First-principles data

According to r2SCAN+U, monoclinic manganese zirconium fluoride (Mn2ZrF8) (#12) has an average Bader charge of Mn of 1.68 e, an average Bader charge of Zr of 2.90 e and an average Bader charge of F of -0.78 e.